Simulation summary

| Formula | Symmetry | Method | Largest phonon frequency in the Brillouin zone [cm^-1] | Highest zone-center longitudinal optical phonon frequency [cm^-1] | ⟨ωph⟩ [cm^-1] | θD (from mean phonon frequency) [K] | Widest phononic band gap [cm^-1] | E_ZPE [meV per atom] |
|---|---|---|---|---|---|---|---|---|
| Cs3NaMo2O8 | P-3m1 | r²SCAN | 930 | 930 | 291 | 558 | 452 | 54.1 |